A Zn atom (bonded to 4 O; 3.41 Å from the defect) at an O vacancy with one H 2.6 Å away (charge +1; as H on metal; the missing O was bonded to 1 In and 3 Zn; the metals nearest to the vacant site are Zn at 2.4 Å, Zn at 2.6 Å, Zn at 2.7 Å, In at 2.9 Å and Zn at 3.1 Å) in indium zinc oxide (amorphous, 1 In per 5 Zn) was studied in DFT (r2SCAN) (remark: such values missed their lab check; a learned potential made the glass; includes a lasting rearrangement of the glass; the sign means little, as η is near 1), where its quadrupole coupling C_Q of ⁶⁷Zn equals 16.3 MHz and its field-gradient asymmetry η equals 1.
A Zn atom (bonded to 5 O; to 4 O without the defect; 2.14 Å from the defect) at an O vacancy (charge +2; the missing O was bonded to 2 In and 2 Zn; nearest metals Zn at 2.1 Å, Zn at 2.3 Å, In at 2.4 Å, In at 2.4 Å and Zn at 2.8 Å) in indium zinc oxide (amorphous, 1 In per 2 Zn) was studied in DFT (r2SCAN) (remark: such values missed their lab check; a learned potential made the glass; includes a lasting rearrangement of the glass), where its quadrupole coupling C_Q of ⁶⁷Zn equals 20.7 MHz and its field-gradient asymmetry η equals 0.13.
Within DFT (r2SCAN), a Zn atom (bonded to 4 O at 1.89 to 2.11 Å) (the 3rd highest in coupling of 3 such) in gallium zinc oxide (amorphous, 1 Ga per 5 Zn) (defect-free, quenched sample 3) (remark: such values missed their lab check; a learned potential made the glass) is found to have a quadrupole coupling C_Q of ⁶⁷Zn of -28.4 MHz and a field-gradient asymmetry η of 0.38.
Within HSE06 on r2SCAN geometries, a Zn atom (neighbours O at 1.87, 1.98, 1.99 and 2.22 Å; nearest metal Zn at 2.72 Å; 3.55 Å from the defect) at interstitial H (charge +1; as a hydroxyl; nearest metals Zn at 2.4 Å, Zn at 2.5 Å, Zn at 2.6 Å, Zn at 3.2 Å and Zn at 3.2 Å) in gallium zinc oxide (amorphous, 1 Ga per 2 Zn) (remark: such values missed their lab check; a learned potential made the glass) is found to have a quadrupole coupling C_Q of ⁶⁷Zn of 28.4 MHz and a field-gradient asymmetry η of 0.70.
A Zn atom (bonded to 4 O and 1 H; to 4 O without the defect; 2.22 Å from the defect) at an O vacancy with one H 3.7 Å away (charge +1; as H on metal; the missing O was bonded to 3 In and 2 Zn; the metals nearest to the vacant site are Zn at 2.2 Å, In at 2.2 Å, In at 2.3 Å, In at 2.5 Å and Zn at 2.5 Å) in amorphous In-Ga-Zn-O (In:Ga:Zn = 2:1:3) was studied in HSE06 on r2SCAN geometries (remark: such values missed their lab check; a learned potential made the glass), where its quadrupole coupling C_Q of ⁶⁷Zn equals 20.8 MHz.